When the elementary step Si2Cl6* → 2SiCl3* on NiSi(111) (Ni/Si-terminated) is calculated with optB88-vdW//rev-vdW-DF2 (remark: not checked against measurements), the ΔE_rxn (species adsorbed separately) is -1.75 eV. We ran hybrid DFT (HSE06) on the H interstitial adjacent to the O interstitial (H_i–O_i) in β-Si3N4 in P63/m, No. 176 (spin-polarized, total moment 1 μB at charge state 0 and 0 μB at charge state -1, not the lowest-energy structure but a metastable one at charge state 0) (remark: one charge is never the lowest (negative U); such values missed their lab check) and found that its effective phonon frequency ħΩ for charge state 0 in the 0/-1 configuration coordinate diagram is 41 meV, its Franck–Condon relaxation energy in charge state -1 after a vertical transition from charge state 0 is 1.46 eV, its Huang-Rhys parameter for charge state -1, from the relaxed geometry of charge state 0 is 30, its effective phonon frequency ħΩ for charge state -1 in the 0/-1 configuration coordinate diagram is 44 meV and its emission FWHM at 0 K for electron capture in charge state 0 is 0.60 eV. We ran DFT (r2SCAN) on an O vacancy in a stack of amorphous Al2O3 between W(110) electrodes with 6.2 more O per nm² (5.4 Å from the electrode's outer plane at interface 1, in the amorphous Al2O3, at a site bonded to 4 Al, 8.8×10¹³ per cm²) (remark: one site in one model; includes a wider rearrangement of the stack; a lone defect's would differ; not checked against measurements) and found that its ΔE_f at the gate-electrode Fermi level, O2 molecules as reference is 4.75 eV, its energy cost of moving oxygen from this site to an interstitial site deep in the electrode (negative when favourable) is 5.13 eV and its relocation energy of oxygen from this site to the nearest interface (negative if favorable) is 0.34 eV. We ran HSE06 on r2SCAN geometries on the nearest metal to an H on metal at an O vacancy holding one H (charge -1; with two electrons trapped on metals) in amorphous In-Ga-Zn oxide (In:Ga:Zn = 1:1:2) (remark: such values missed their lab check; a learned potential made the glass; most sites may ionize in a larger cell; some sites include a lasting rearrangement of the glass; most sites are probably less stable than at charge +1) and found that its gallium-71 quadrupolar coupling magnitude C_Q averaged across 5 sites where the atom is gallium is 13.5 MHz, its magnitude of the weakest ⁷¹Ga NMR quadrupolar coupling C_Q among 5 such Ga sites is 3.8 MHz, its upper end of the range of unsigned ⁷¹Ga quadrupole couplings C_Q at 5 such gallium sites is 23.5 MHz and its 1σ site-to-site scatter of the unsigned ⁷¹Ga quadrupole coupling C_Q (e²qQ/h) for 5 sites where the atom in question is Ga is 7.0 MHz. We ran r2SCAN-D4//ωB97X-D3(BJ) on the gas-phase dissociative electron attachment e⁻ + SiI(NMe2) → Si(NMe2)⁻ + I (remark: not checked against measurements; a ground state's spin is unsure) and found that its thermochemical onset at 0 K is 2.70 eV. When a vacant N site (Va_N) in wurtzite GaN (net magnetization 0 μB (q = +3), 1 μB (q = +2)) is calculated with HISS (remark: one charge is never the lowest (negative U); such values missed their lab check), the emission FWHM at 0 K for electron capture in charge state +3 is 0.42 eV. We ran r2SCAN on HSE06 geometries on interstitial Hf (Hf_i) in monoclinic HfO2 in P21/c, No. 14 (charge -1, spin 1/2, about C1 symmetry, nucleus: Hf with 7 O at 2.12 to 2.28 Å and 1 Hf at 2.65 Å, 2.65 Å from the atom with the most spin) and found that its spin density integrated over the atom's Voronoi cell is 0.221 electrons. When an isolated Be⁰–Xe⁰ atom pair (lowest potential curve found, separated-atom asymptote set to zero) is calculated with scalar-relativistic Hartree-Fock (remark: not checked against measurements), the interaction potential at an internuclear distance of 0.125 Å is 9851.7 eV, the interaction potential at an internuclear distance of 0.15 Å is 7202.6 eV, the interaction potential at an internuclear distance of 0.2 Å is 4248.7 eV, the interaction potential at an internuclear distance of 0.25 Å is 2677.0 eV, the interaction potential at an internuclear distance of 0.3 Å is 1774.6 eV and the interaction potential at an internuclear distance of 0.35 Å is 1237.1 eV. When the reaction Si-N + HF → Si-F + H-N of one molecule with one Si-N bond in hydrogenated amorphous silicon nitride (a-SiN:H, 20 at.% H, Si44N62H26 supercell) (at one 1.78 Å bond picked for a low transition state, with the attacked Si bonded to 4 N, and the leaving N to 1 H and 2 Si at angles of 112° and 133° to the bond, with the molecule beside it, before it reacts) is calculated with r2SCAN+rVV10 (remark: the glass is a bond-switching model), the leaving-group distance d(Si–N_lg) at the attacked Si is 1.77 Å, the r(Si_attacked–F_molecule) is 3.69 Å, the distance between the F of the molecule and the transferred H is 1.00 Å and the N···H distance (leaving atom to transferred atom) is 3.75 Å. We ran optB88-vdW//rev-vdW-DF2 on the dissociation of an adsorbed C6 chain into CCCC* and C2* on the Al-terminated Al3Ti(110) surface (chain-C6: a chain of bare carbon atoms) (remark: not checked against measurements) and found that its ΔE_rxn (species adsorbed separately) is 0.26 eV. When the gas-phase dissociative ionization e⁻ + AlH(iBu) → Al(iBu)⁺ + H + 2 e⁻ is calculated with CCSD(T)//ωB97X-D3(BJ) (remark: not checked against measurements), the thermochemical onset at 0 K is 9.31 eV. We ran DFT (LDA) on Pca21-phase HfO2 doped with 6.25% La and 6.25% Gd (cation-site basis) and containing 3.12% compensating O vacancies (O-site basis) (unstressed, one Hf28La2Gd2O62 SQS, uniform polarization inversion, SA-type oxygen displacement across the cation planes, Pbcm structure on the path) (remark: not checked against measurements) and found that its activation barrier for ferroelectric switching is 162.5 meV per formula unit, its total energy change on polarization reversal with the dopant configuration frozen is 0.6 meV per formula unit and its spontaneous polarisation along c, taken as half the switched charge is 72.7 μC/cm². When a Mo atom (in ClMoO2; bonded to 2 O and Cl, and to Si of the surface) of the adsorbed product of the step Si-H* + MoO2Cl2 → Si-MoO2Cl* + HCl on Si(111):H with a single H on every topmost Si atom (adsorbed at an areal density of 0.87/nm²) is calculated with r2SCAN ΔSCF on r2SCAN+rVV10 geometries (remark: its lab check passed, but had no case like this; its calibration, in a metal, may not carry over; the product may have lower forms; less sure, as electrons probably drifted into a level that the hole pulls down; less sure for a transition metal in a compound), the binding energy E_b of the molybdenum 3d5/2 level with respect to the vacuum level of the surface without adsorbates (calibrated to one measured line) is 235.49 eV. When SiC adsorbed on the Si-terminated NbSi2(10-12) surface is calculated with rev-vdW-DF2, the q_ads (Bader) is -1.77 e, the work-function difference between the surface with and without the adsorbate, one adsorbate per 1.53 nm² is -0.06 eV and the upper end of the adsorbate's harmonic vibrational spectrum is 761 cm⁻¹. We ran hybrid DFT (HSE06) on O on C's site next to a vacancy of C in 3C-SiC in F-43m (in its lowest form at each charge) (remark: not checked against measurements) and found that its (+/0) CTL above the VBM is 1.79 eV, its rate of change with pressure of E_T − E_V for the (+1/0) level is 5 meV/GPa and its pressure derivative of the (+1/0) level depth below the conduction-band minimum is -7 meV/GPa. We ran HISS on Li replacing Zn adjacent to a vacant In site (Li_Zn–Va_In) in InGaZnO4 in P2/m, No. 10 (cations ordered, In site, first shell of 6 O with mean distance 2.19 Å, m_tot = 2 μB at q = 0 and 1 μB at q = -1) (remark: the same atoms are lower as another defect; this method missed its lab check) and found that its (0/-) CTL above the VBM is 1.62 eV and its (0/-) CTL below the CBM is 2.42 eV.